Computed values

When a full inhibitor layer of iodoethane (bound by EtI → C2H5* + I*) on clean TiN (100) facet (A = 1.78 nm², θ = 1.7 molecules nm⁻²) is calculated with rev-vdW-DF2//r²SCAN+rVV10 (remark: r2SCAN+rVV10 missed its lab check on layers' densities and losses; its electronic state is in doubt), the mean reaction energy per molecule is -1.66 eV.